| formula | symmetry | case | method | remark | result |
|---|---|---|---|---|---|
| Al2SiTe | I-42d | Zn on Al's site | a hydrogen-like model (on r2SCAN's band mass) | a hydrogen-like estimate | energy of the defect's acceptor level (E_VBM = 0) 0.04 eV; depth of the deepest CTL from the closest band edge 0.04 eV |
| SmBi₂O₄Br | P4/mmm, tetragonal | bismuth-site copper | r2SCAN, against HSE06's band edges | 4f levels left out | energy of the defect's acceptor level (E_VBM = 0) 1.00 eV; depth of the deepest CTL from the closest band edge 1.00 eV |
| GeAs₄Se₇ | P3̄m1, trigonal | arsenic-site iron | r2SCAN+rVV10, against HSE06's band edges | - | energy of the defect's acceptor level (E_VBM = 0) 0.36 eV; depth of the deepest CTL from the closest band edge 0.36 eV |
| Ba₄In₂Te₂Se₅ | P4/mbm, tetragonal | indium-site zinc | r2SCAN+rVV10, against HSE06's band edges | - | energy of the defect's acceptor level (E_VBM = 0) 0.36 eV; depth of the deepest CTL from the closest band edge 0.36 eV |
| Be₂Sn₂AsP₃ | C2, monoclinic | beryllium-site copper | r2SCAN, against HSE06's band edges | - | energy of the defect's acceptor level (E_VBM = 0) 0.16 eV; depth of the deepest CTL from the closest band edge 0.16 eV |
| Cd₃BeSe₄ | P4̄3m, cubic | cadmium-site sodium | r2SCAN+rVV10, against HSE06's band edges | - | energy of the defect's acceptor level (E_VBM = 0) 0.47 eV; depth of the deepest CTL from the closest band edge 0.47 eV |
| LaBiO4 | C2/c | interstitial S | r2SCAN, against HSE06's band edges | - | energy of the defect's acceptor level (E_VBM = 0) 2.36 eV |
| Al₂BiP | I4̄2d, tetragonal | oxygen interstitial | r2SCAN+rVV10, against HSE06's band edges | - | energy of the defect's acceptor level (E_VBM = 0) 0.70 eV; depth of the deepest CTL from the closest band edge 0.71 eV |
| GaAlAsP | R3m | interstitial O | r2SCAN, against HSE06's band edges | - | energy of the defect's acceptor level (E_VBM = 0) 1.34 eV; depth of the deepest CTL from the closest band edge 0.75 eV |
| Cd₂SnSiAs₄ | I4̄, tetragonal | cadmium-site lithium | a hydrogen-like model (on r2SCAN+rVV10's band mass) | a hydrogen-like estimate | energy of the defect's acceptor level (E_VBM = 0) 0.02 eV; depth of the deepest CTL from the closest band edge 0.02 eV |
| Cd₄Te₃Se | Pmm2, orthorhombic | selenium-site bismuth | r2SCAN+rVV10, against HSE06's band edges | - | energy of the defect's acceptor level (E_VBM = 0) 0.80 eV; depth of the deepest CTL from the closest band edge 0.59 eV |
| Al₂CS | I4̄2d, tetragonal | aluminum-site zinc | r2SCAN, against HSE06's band edges | - | energy of the defect's acceptor level (E_VBM = 0) 1.01 eV; depth of the deepest CTL from the closest band edge 1.01 eV; photon energy ħω_max at the maximum of the defect emission band 1.15 eV; defect capture barrier Eb (classical) 0.93 eV |